Computed values

| Formula | Symmetry | Case | Theory | Remark | Relative energy E_rel (reference: Amm2 ordering) [meV per atom] |
|---|---|---|---|---|---|
| orthorhombic GaAl3P2As2 | Cmm2 | - | MS2 | doubtful: it includes the strain energy of another functional's geometry | -0.059 |
| Yb3Ag2HgGe3 | Ima2 | - | DFT-HSE06 | doubtful: it includes the strain energy of another functional's geometry | 3.283 |
| orthorhombic Sn2GeSi5 | Imm2 | - | HSE12 | doubtful: it includes the strain energy of another functional's geometry | 11.82 |
| orthorhombic Mg2Cd2S3Se | Cmm2 | - | DFT-PBEsol | - | -0.839 |
| orthorhombic scandium indium gallium nitride Sc2InGaN4 | Ima2 | - | DFT-PBEsol | - | -15.70 |
| monoclinic HfZr2Pt2NiAl3 | Cm | - | DFT-HSE06 | doubtful: it includes the strain energy of another functional's geometry | -13.37 |
| orthorhombic scandium aluminum nitride ScAl3N4 | Amm2 | ordered C2 structure | AM05 | doubtful: it includes the strain energy of another functional's geometry | -0.002 |
| orthorhombic GaAl3SbPAs2 | Imm2 | ordering with Imm2 symmetry, 50% of pairs unlike | DFT-r2SCAN | - | 16.62 |
| orthorhombic CdPb3SSe3 | Immm | ordering with Imm2 symmetry, 42% of pairs unlike | DFT (LDA) | doubtful: it includes the strain energy of another functional's geometry | -0.644 |
| orthorhombic NaLi2Ba3SbBi2 | Ima2 | - | r2SCANh | doubtful: it includes the strain energy of another functional's geometry | 3.004 |
| B2PN | Cmm2 | Pmm2 order with 67% unlike pairs | B3PW91 | doubtful: it includes the strain energy of another functional's geometry | 3.554 |
| orthorhombic gallium scandium nitride GaSc2N3 | Cmcm | ordering with Cmcm symmetry, 67% of pairs unlike | DFT-HSE06 | doubtful: it includes the strain energy of another functional's geometry | -1.389 |
| Sr3Pd3Ga2Sn | Imm2 | - | DFT-HSE06 | doubtful: it includes the strain energy of another functional's geometry | 6.052 |
| monoclinic intermetallic Ta3NbRu2 | C2/m | - | HISS | doubtful: it includes the strain energy of another functional's geometry | 3.961 |
| monoclinic SrPtSbAs | Cm | - | r2SCAN-L | doubtful: it includes the strain energy of another functional's geometry | -2.776 |
| Ni2BC | P21/m | - | PET-OMat-S (machine-learned potential) | - | -7.578 |
| orthorhombic Ba2Mg6Si2Ge | Imm2 | - | DFT (LDA) | doubtful: it includes the strain energy of another functional's geometry | 0.100 |
| FeRuGa | Cm | - | DFT-HSE06 | not the ground state; doubtful: it includes the strain energy of another functional's geometry | -39.28 |
| orthorhombic intermetallic TaV3Ir2Co4 | Cmmm | - | BEEF-vdW | doubtful: it includes the strain energy of another functional's geometry | -17.87 |
| monoclinic Ti4Ir2Si3Ge | Cm | - | r2SCAN+SOC | doubtful: it includes the strain energy of another functional's geometry | -0.376 |
| triclinic InGaB2P4 | P1 | - | DFT-PBEsol | - | -6.956 |
| monoclinic intermetallic Mn2Ga2AlIn | Cm | - | DFT-HSE06 | doubtful: it includes the strain energy of another functional's geometry | 6.446 |
| orthorhombic cadmium mercury zinc selenide Cd2HgZnSe4 | Ima2 | - | DFT-HSE06 | - | -0.891 |
| orthorhombic rubidium scandium gallium fluoride RbScGaF7 | Imma | - | DFT-HSE06 | doubtful: it includes the strain energy of another functional's geometry | -9.492 |
| orthorhombic In3GaP2As2 | Cmm2 | - | DFT-PBEsol | - | -7.029 |
| orthorhombic tungsten molybdenum chromium carbide WMo2CrC4 | Imm2 | ordering with Imm2 symmetry, 67% of pairs unlike | SCAN+rVV10 | doubtful: it includes the strain energy of another functional's geometry | -0.283 |
| monoclinic Rb2K2Zn2SiGe | Cm | ordering with Cm symmetry, 67% of pairs unlike | HSE12s | doubtful: it includes the strain energy of another functional's geometry | 0.415 |
| Ti3TaNb2GeSi2 | Imm2 | - | DFT-HSE06 | doubtful: it includes the strain energy of another functional's geometry | -0.036 |
| triclinic lead tin telluride PbSnTe2 | P-1 | ordered P-1 structure | DFT-HSE06 | doubtful: it includes the strain energy of another functional's geometry | 1.274 |
| orthorhombic CdHg3S2TeSe | Imm2 | ordering with Imm2 symmetry, 50% of pairs unlike | PET-OMAD-S (machine-learned potential) | - | -5.790 |
| orthorhombic Cd2Hg2SeTe3 | Ima2 | - | DFT-r2SCAN | - | 7.299 |